Computed values

crystal & symmetry & case & method & remark & result \\
\hline
willemite-II Si3N4 & - & +1% biaxial strain in the (001) plane & GGA-PBEsol & doubtful & reciprocal of the direction-averaged inverse hole effective mass 1.322 mₑ \\
BaNiO2 & Cmcm, no. 63 & +1.6% biaxial strain in the (100) plane & AK13 & doubtful & reciprocal of the direction-averaged inverse hole effective mass 1.805 mₑ \\
Bi2ScS4I & C2/m & - & HLE17 & doubtful & reciprocal of the direction-averaged inverse hole effective mass 0.608 mₑ \\
Cs2Na2HfTe4 & C222 & - & r²SCAN & - & reciprocal of the direction-averaged inverse hole effective mass 0.979 mₑ \\
SrPbSn2O6 & P4/nbm, no. 125 & - & GGA-PBEsol & - & reciprocal of the direction-averaged inverse hole effective mass 1.276 mₑ; ΔE vs. I-42m order 1.408 meV per atom \\
Mg8Te3Se5 & Cm, no. 8 & - & SOGGA & - & reciprocal of the direction-averaged inverse hole effective mass 0.422 mₑ \\
Tl2LiCrH6 & P-3m1, no. 164 & - & MS2 & - & reciprocal of the direction-averaged inverse hole effective mass 0.432 mₑ; maximum site-projected spin moment 2.579 Bohr magnetons \\
Cs2KHS2O8 & C2/m & on the lattice of Cs2KHSe2O8 & GGA-PBEsol & doubtful & reciprocal of the direction-averaged inverse hole effective mass 7.384 mₑ \\
RbPaF6 & Cmme, no. 67 & at 5 GPa & rVV10 & doubtful: two programs disagree under rVV10 & reciprocal of the direction-averaged inverse hole effective mass 4.529 mₑ \\
pyrite-type PtN2 & - & +1.6% biaxial strain in the (001) plane, other dimensions held & GGA-PBEsol & doubtful & reciprocal of the direction-averaged inverse hole effective mass 0.238 mₑ \\
RaAgSH & P4/nmm, no. 129 & - & TASK & - & reciprocal of the direction-averaged inverse hole effective mass 1.071 mₑ \\
Ba2I3Br & P-3m1, no. 164 & - & optB86b-vdW & - & reciprocal of the direction-averaged inverse hole effective mass 0.773 mₑ \\
TeI4 & I41/amd & +2.4% biaxial strain in the (001) plane & LDA & doubtful & reciprocal of the direction-averaged inverse hole effective mass 2.120 mₑ \\
Al4GaNP4 & Imm2 & -1% uniaxial strain along [001] & TASK & - & reciprocal of the direction-averaged inverse hole effective mass 0.448 mₑ \\
K2SrCd2Te4 & C2/m, no. 12 & -1.6% biaxial strain in the (010) plane & GGA-PBEsol & doubtful & reciprocal of the direction-averaged inverse hole effective mass 0.670 mₑ \\
C14H24Si2 & C2/m, no. 12 & - & r2SCAN+D3(BJ) & doubtful & reciprocal of the direction-averaged inverse hole effective mass 2.813 mₑ \\
Bi2GeN2O2 & P-3m1, no. 164 & - & LDA & - & reciprocal of the direction-averaged inverse hole effective mass 0.929 mₑ \\
C6H14P4O4Te2 & P-1, no. 2 & - & SOGGA11 & doubtful & reciprocal of the direction-averaged inverse hole effective mass 2.739 mₑ \\
Ag2HfSeO6 & Fm-3m, no. 225 & - & r²SCAN & doubtful: two programs disagree under PBEsol & reciprocal of the direction-averaged inverse hole effective mass 2.891 mₑ \\
C6H12Cl2HgN4S3 & P-1, no. 2 & - & rVV10 & doubtful: the cell isn't fully relaxed & reciprocal of the direction-averaged inverse hole effective mass 4.655 mₑ \\
Ga4TeSe3 & Cm, no. 8 & +2.4% uniaxial strain along [010] & rev-vdW-DF2 & - & reciprocal of the direction-averaged inverse hole effective mass 0.131 mₑ; E_strain 3.221 meV per atom; σ (uniaxial, tension positive) 1.646 GPa \\
SnS2 & R-3m, no. 166 & at 4 GPa & r²SCAN & - & reciprocal of the direction-averaged inverse hole effective mass 0.615 mₑ \\
CsHgN3O6 & R3, no. 146 & -4.5% biaxial strain in the (0001) plane, other dimensions held & WC & doubtful & reciprocal of the direction-averaged inverse hole effective mass 1.233 mₑ \\
MgHg2Pb2Te5 & Imm2, no. 44 & - & GGA-PBEsol & - & reciprocal of the direction-averaged inverse hole effective mass 0.546 mₑ \\
N & P63/mmc, no. 194 & - & HSE06+D3 & doubtful & reciprocal of the direction-averaged inverse hole effective mass 3.273 mₑ \\
CsB3S5 & P1, no. 1 & -1.5% uniaxial strain along [100] & GGA-PBEsol & doubtful & reciprocal of the direction-averaged inverse hole effective mass 1.808 mₑ \\
Cd5Hg3S8 & P3m1 & -0.8% biaxial strain in the (11-20) plane & r²SCAN & - & reciprocal of the direction-averaged inverse hole effective mass 0.315 mₑ; E_strain 0.866 meV per atom; mean in-plane stress σ_∥ (positive = tensile) -0.585 GPa \\
C6H10INO2 & P-1, no. 2 & at 4 GPa & LDA & - & reciprocal of the direction-averaged inverse hole effective mass 2.463 mₑ \\
Mg4SiGe3P2As6 & P1, no. 1 & -0.75% uniaxial strain along [001] & r²SCAN & - & reciprocal of the direction-averaged inverse hole effective mass 0.254 mₑ; E_strain 0.337 meV per atom; σ (uniaxial, tension positive) -0.579 GPa \\
ScBi2FeO6 & R-3 & - & vdW-DF-C09 & doubtful & reciprocal of the direction-averaged inverse hole effective mass 1.743 mₑ \\
K2NiF4-type Sr2TiO4 & - & - & LDA & - & reciprocal of the direction-averaged inverse hole effective mass 1.461 mₑ \\
C10H10O4S2 & P-1 & - & r2SCAN+rVV10 & - & reciprocal of the direction-averaged inverse hole effective mass 1.643 mₑ \\